First-principles data

Q: What does r²SCAN+rVV10 give for a Mo atom (in Cl5Mo; bonded to 5 Cl, and to O of the surface) of reacted MoCl5 (turned into Cl5HMoO (with OH from the slab, with no bond to the surface)) on hydroxylated α-Al<sub>2</sub>O<sub>3</sub>(0001) surface with 15.3 bridging OH groups per nm² (coverage 0.73 per nm²) (remark: other products may be lower)?
A: The smallest bond length d(Mo–Cl) is 2.28 Å, the max. Mo-Cl bond distance is 2.39 Å, the Mo–O bond length to the surface is 1.90 Å and the vertical distance above the highest heavy atom of the adsorbate-free surface is 2.8 Å.